DFT results

Within r2SCAN meta-GGA, Mg2Ru5SiP2 [P4/mbm] is found to have a shortest Ru–P bond length of 2.28 Å, a shortest Ru–Si bond length of 2.55 Å and a shortest Mg–P bond length of 2.68 Å. Within r2SCAN meta-GGA, La4Ag2N [No. 139] is found to have a mean atomic volume of 28.2 A^3/atom. LiMn(HPO4)2 [P21212] was studied in r²SCAN+U, where its depth of the other spin channel's band edge below the valence band maximum equals 0.72 eV and its width of the fully spin-polarized energy window above the CBM equals 2.22 eV. Within r2SCAN meta-GGA, NiRuGa2 [No. 123] is found to have a shortest Ni–Ga bond length of 2.55 Å and a shortest Ru–Ga bond length of 2.55 Å. gadolinium chromite [No. 62] was studied in r²SCAN+U, where its Gd 5d orbital occupancy per atom equals 1.2, its band center ε_5d − E_VBM of occupied Gd states equals -3.73 eV, its Gd 4f orbital occupancy per atom equals 7.1, its band center ε_4f − E_VBM of occupied Gd states equals -3.25 eV, its Cr 3d orbital occupancy per atom equals 4.1 and its band center ε_3d − E_VBM of occupied Cr states equals -2.30 eV. Within HSE06 hybrid DFT, Rb3CeY2O6 [No. 12] is found to have a calculated bandgap energy of 2.44 eV. Within r2SCAN meta-GGA, VNiRhGa [No. 119] is found to have a density of states at the Fermi energy of 0.36 per eV per atom. Within r²SCAN+rVV10, AgIn2SbTe2 [Cmc21] is found to have a conduction-band density-of-states effective mass of 0.086 mₑ, an effective density of states for electrons at T = 300 K of 6.3e+17 per cm³, a ΔE to next CB of 0.35 eV, an effective mass of holes of 0.62 mₑ, a hole DOS effective mass of 1.7 mₑ and a Nv at 300 K of 5.7e+19 per cm³. Within r2SCAN meta-GGA, CsEuZnO3 [No. 63] is found to have a conduction-band density-of-states effective mass of 10 mₑ, an effective density of states for electrons at T = 300 K of 8.3e+20 per cm³, a separation between the lowest conduction band and the next one of the same spin of 0.00 eV, an exchange splitting between the conduction band minima of the two spin channels of 2.19 eV, an effective mass of holes of 3.0 mₑ and a hole DOS effective mass of 4.2 mₑ. LiSn(PO4)(OH) [No. 2] was studied in r2SCAN meta-GGA, where its formation energy equals -1.98 eV atom⁻¹. ScPdAl4 [No. 63] was studied in r2SCAN meta-GGA, where its mean atomic volume equals 17.2 A^3/atom. magnesium metavanadate [No. 38] was studied in r2SCAN meta-GGA, where its average Bader volume per Mg atom equals 5.1 Å3, its average Bader volume per V atom equals 7.0 Å3 and its average Bader volume per O atom equals 17.8 Å3.